compound & space group & theory & bulk modulus [GPa] & experimental value \\
\hline
Co13Ir2 & P-1, No. 2 & DFT-r2SCAN & 215 & - \\
La2Rh2Au & Cmmm & DFT-r2SCAN & 79 & - \\
indium antimonide & - & DFT-r2SCAN & 44 & bulk modulus 47 GPa (zincblende) \\
double perovskite Cs2AgInF6 & Fm-3m, No. 225 & r2SCAN+rVV10 & 53 & - \\
NaInW2O8 & P2/c & DFT-r2SCAN & 94 & - \\
L12 Co3Pt & - & DFT-r2SCAN & 208 & - \\
MnNi3Ge2 & P21/m, No. 11 & DFT-r2SCAN & 143 & - \\
calcium nitride bromide & R-3m, No. 166 & r2SCAN+rVV10 & 64 & - \\
orthorhombic perovskite bismuth indate & Pna21, No. 33 & DFT-r2SCAN & 105 & - \\
Ni5Sb2 & C2/m, No. 12 & DFT-r2SCAN & 166 & - \\
Ra8Y4CuW3O24 & I4/mmm, No. 139 & r2SCAN+U+rVV10 & 136 & - \\
CeRu4P12 & Im-3, No. 204 & DFT-r2SCAN & 174 & - \\
CoH6C4O6 & P21/c, No. 14 & r2SCAN+U+rVV10 & 14 & - \\
Ag2AlBO4 & I-4, No. 82 & DFT-r2SCAN & 159 & - \\
SrCaH4 & Pnma & DFT-r2SCAN & 43 & - \\
FeCoGe2 & P21 & DFT-r2SCAN & 143 & - \\
Mn3Fe5 & Cmmm & DFT-r2SCAN & 121 & - \\
NdRhIn2 & Cmcm, No. 63 & DFT-PBEsol & 94 & - \\
Ag2Au3 & P4/m, No. 83 & DFT-r2SCAN & 133 & - \\
MnCo & P4/mmm, No. 123 & DFT-r2SCAN & 148 & - \\
CaPt4Si2 & P42/mnm, No. 136 & DFT-r2SCAN & 184 & - \\
CrO(PO4) & P4/n & r2SCAN+U+rVV10 & 55 & - \\
beta-K2SO4-type cesium selenate & - & DFT-r2SCAN & 25 & - \\
ZrTi2S & Cmcm, No. 63 & DFT-r2SCAN & 145 & - \\